{"formula": "α-Ga2O3", "case": "+1% biaxial strain in the (0001) plane, other dimensions held", "observed": "unstrained Ga2O3 (α (corundum), R-3c): smallest direct gap = 5.3 eV", "xc": "HSE06@PBE", "calculated direct gap E_g,dir [eV]": 3.869}